Computed values

Compound; Space group; System; Functional; Remark; Result; experiment
monoclinic Sr5N2Se2; C2/m; (001)-plane biaxial strain: +3%, cell clamped out of plane; DFT (r2SCAN); -; effective mass of electrons 0.26 m0; -
tetragonal Ru5Nb3Ti2; P4/mmm; +3% shear, axes [001] and [110]; DFT (r2SCAN); -; "⟨dNN⟩ 2.647 Å; smallest first-neighbour distance of ruthenium 2.614 Å; longest Ru bond length in the first coordination shell 3.334 Å"; -
rhombohedral Pb2ScLiO6; R3; -; vdW-DF; doubtful; hole effective mass mh* harmonically averaged over directions 2.885 m0; -
beta-SnCsBr3; -; +3% biaxial strain parallel to (001); MGGAC; -; theoretical smallest direct gap 1.145 eV; -
CsIrS2; R3m; -; optB88-vdW; -; E_f -0.86 eV/atom; -
orthorhombic Ru2NdCP; Cmcm; -; PBEsol+DMFT; -; "largest long-lived d-shell local moment in the paramagnetic state 0.090 μB; max. instantaneous d moment 1.500 μB; quasiparticle mass enhancement 1.095"; -
Mg2Hf2SbAs; Cmcm; +0.5% biaxial strain in the (001) plane; hybrid DFT (HSE06); -; mean atomic volume 21.8 Å^3/atom; -
tetragonal Ir8ReMn; P4/m; parallel spins; MS1; -; largest local magnetic moment (spin contribution) 3.160 μB; -
spinel Ga2ZnO4; Fd-3m; +1.5% biaxial strain parallel to (001); TASK; -; theoretical smallest direct gap 4.255 eV; -
UFeGa5; P4/mmm; +3% uniaxial strain along [110], other dimensions held; DFT (r2SCAN); doubtful; "electronic density of states near the Fermi level (within about 0.2 eV) 0.565 states/eV per atom; spin polarisation near the Fermi level 21.26 %; largest local magnetic moment (spin contribution) 2.240 μB"; -
triclinic AlSbSSe3; P1; -; PBEsol+D3(BJ); doubtful: it includes the strain energy of another functional's geometry; E_f -0.27 eV/atom; -
tetragonal PtW8; I4/mmm; pressure: 16 GPa; DFT (PBEsol); -; electronic density of states near the Fermi level (within about 0.2 eV) 0.789 states/eV per atom; -
orthorhombic ordered SnS0.2Te0.8; Imm2; -; hybrid DFT (HSE06); -; theoretical band gap Eg 0.39 eV; -
delta-SnAu; -; -1% biaxial strain parallel to (0001); hybrid DFT (HSE06); -; theoretical band gap Eg 0.00 eV; unstrained SnAu (B8_1, P63/mmc): band gap = 0 eV (a metal, no gap)
monoclinic LuSr2AsO6; C2/m; at the lattice parameters of Sr2LuSbO6; DFT (r2SCAN); -; "G_Hill 62.60 GPa; polycrystalline Young's modulus (Hill) 157.8 GPa; VRH Poisson's ratio 0.261; aggregate compressional wave velocity VP 5.559 km/s; polycrystalline shear wave velocity 3.163 km/s"; -
GaSbSe3; Cc; -; DFT (PBEsol); doubtful; hole effective mass mh* harmonically averaged over directions 0.963 m0; -
high quartz (SiO2); -; under uniaxial strain of +1.6% in the [0001] direction, other dimensions fixed; optB88-vdW; -; "elastic strain energy 2.109 meV/atom; uniaxial stress σ (positive in tension) 3.109 GPa"; -
monoclinic C20H12N4S4; C2/c; -; HSE06+D3(BJ); doubtful: the cell isn't fully relaxed; "theoretical smallest direct gap 1.918 eV; G_Hill 5.78 GPa; polycrystalline Young's modulus (Hill) 14.82 GPa; VRH Poisson's ratio 0.283"; -
trigonal W3Si5C8; P3m1; -; hybrid DFT (HSE06); doubtful: it includes the strain energy of another functional's geometry; E_f 0.21 eV/atom; -
orthorhombic ordered InP0.2As0.8; Imm2; -; DFT (r2SCAN); -; mean atomic volume 27.9 Å^3/atom; -
Fe4Pt4Ni; I4/mmm; -; EAM (force field); -; lowest optical-branch frequency at the BZ center (negative for an imaginary mode) 68.00 1/cm; -
Cr2Te2ClI; Pmm2; on the lattice of Cr2Se2ClI; PBEsol+DMFT; -; "largest long-lived d-shell local moment in the paramagnetic state 3.390 μB; max. instantaneous d moment 3.591 μB"; -
monoclinic AlGaInTe3; Cm; -; r2SCAN+D3(BJ); -; effective mass of electrons 0.26 m0; -
NiAg2CuSn4; C2/m; -; DFT (PBEsol); -; mean atomic volume 19.8 Å^3/atom; -
tetragonal SnNa2MgSe4; I-4; -; PET-OMat-S (machine-learned potential); doubtful: it relaxed to a cell whose proportions differ from the given one's by over 8%; bulk modulus K 24 GPa; -
C5H8Te3; C2/c; -; rVV10; -; hole effective mass mh* harmonically averaged over directions 1.040 m0; -
tetragonal CdNi8; I4/mmm; -; WC; -; total magnetic moment per atom 0.43 Bohr magnetons per atom; -
orthorhombic CoHfSi; Pnma; +2% biaxial strain parallel to (010); MACE-MPA-0 (machine-learned potential); -; mean atomic volume 14.8 Å^3/atom; -
orthorhombic Pb2BiScBa2O9; Cmmm; -; DFT (PBEsol); -; theoretical band gap Eg 0.94 eV; -
monoclinic ordered YInSe0.5S2.5; Cm; -; mBJ; -; theoretical band gap Eg 1.53 eV; -
monoclinic Y4OTe5; C2/m; -; DFT (PBEsol); -; lowest optical-branch frequency at the BZ center (negative for an imaginary mode) -99.46 1/cm; -
orthorhombic TlMg2SbN4; Pmn21; -; DFT (r2SCAN); -; effective mass of electrons 0.14 m0; -